r²SCAN+rVV10 gives the InSbSn3 (010) surface (Imma, orthorhombic) a surface energy of 0.6 J/m².
r²SCAN gives the As2LaLi3 (11-20) surface (P63mc, hexagonal) a surface energy of 0.7 J/m².
r²SCAN predicts that the As2BaGe6In2 (11-20) surface (P63/mmc, hexagonal) has a surface energy of 0.9 J/m².
r²SCAN predicts that the Al6CuOs3 (111) surface (P4/mmm, tetragonal) has a surface energy of 2.2 J/m².
r²SCAN+rVV10 predicts that the In2Se3Tl2 (111) surface (P21/c, monoclinic) has a surface energy of 0.5 J/m².
r²SCAN+rVV10 predicts that the (031) surface of SrCaAu2As2 (Pnnm) has a surface energy of 0.9 J/m².
r²SCAN predicts that the CMnV (112) surface (P21212, orthorhombic) has a surface energy of 2.5 J/m².
r²SCAN gives the O7Ta2Zn2 (011) surface (P-1, triclinic) a surface energy of 0.6 J/m².